## Bi₂Zr₆As (P31m, No. 157)
HSE06 hybrid DFT results
density of states within about 0.4 eV of the Fermi level: 0.600 states/eV per atom

## GaCo₇ (Fm3̄m, No. 225), neutral cobalt vacancy (V_{Co}) (next to 12 Co), 32-atom cell
DFT (PBEsol) results
density of states within about 0.4 eV of the Fermi level: 1.381 states/eV per atom
spin polarisation near the Fermi level: -61.83 %
largest spin moment on one atom: 1.622 μB